Simulation summary

[PBE+D3(BJ)] ordered Mg0.5Zn0.5Br0.75Cl1.25 (space group P1): enthalpy of mixing ΔH_mix from the C2/m end members MgZnCl4 and MgZnBr4 = 7.809 meV/atom